Simulation summary

rhombohedral CuFeO2, at a temperature of 300 K / r2SCAN+U / median MFP of heat-carrying phonons: 95 nm / median group velocity of heat-carrying phonons: 3.8 km/s / median lifetime of heat-carrying phonons: 24 ps
SrAu2SnS4 (space group I222, no. 23) / r2SCAN+rVV10 and r2SCAN / 11 component of the elastic stiffness tensor in Voigt notation: 76.0 GPa / 12 component of the elastic stiffness tensor in Voigt notation: 17.7 GPa / 13 component of the elastic stiffness tensor in Voigt notation: 32.6 GPa / 22 component of the elastic stiffness tensor in Voigt notation: 56.5 GPa / 23 component of the elastic stiffness tensor in Voigt notation: 21.8 GPa / 33 component of the elastic stiffness tensor in Voigt notation: 36.1 GPa